DFT results

compound; system; theory; remark; log10(rate/s⁻¹) per free site from the gas at 1 Torr, 100 °C; log10(rate/s⁻¹) per free site from the gas at 1 Torr, 200 °C; log10(rate/s⁻¹) per free site from the gas at 1 Torr, 300 °C; log10(rate/s⁻¹) per free site from the gas at 1 Torr, 400 °C
low-cristobalite SiO₂(101) with 4.9 single silanol groups per square nanometre; "reaction O-Ni(C5H5)* + H2 → O-NiH* + CpH (co-reactant's ligand exchange; following O-H* + NiCp2 → O-Ni(C5H5)* + CpH; the grafted Ni is bonded to one O of the surface), 1.63 nm² cell"; transition-state theory on rev-vdW-DF2//r2SCAN+rVV10; "r2SCAN+rVV10 missed its lab check on barriers; a spin crossing wasn't calculated; the products lie above the transition state"; -4.1; -2.6; -1.6; -0.9